DFT results

[DFT-r2SCAN] SrPd9Al2 [I41/amd]: unscreened plasma energy of free electrons = 4.17 eV, least unscreened plasma energy over polarisations = 3.86 eV, plasmonic quality −ε1/ε2 at 633 nm = 0.08, sunlight absorbed by an opaque piece = 40 %, daylight through a 10 nm film = 25 %, width of hyperbolic range = 0.00 eV
[DFT-r2SCAN] rubidium barium rhenium nitride RbBa2ReN4 [P21]: nearest neighbours (Re–N) = 1.80 Å, nearest neighbours (Ba–N) = 2.62 Å, nearest neighbours (Rb–N) = 2.73 Å
[DFT-r2SCAN] Zr2V3Co intermetallic [Amm2]: theoretical band gap = 0.00 eV
[DFT-r2SCAN] bismuth niobium oxide BiNbO4 [Cmc21]: density = 7.28 g/cm³; vs experiment: BiNbO4 (phase not stated): density 7.297 g/cm³ (from XRD lattice parameters)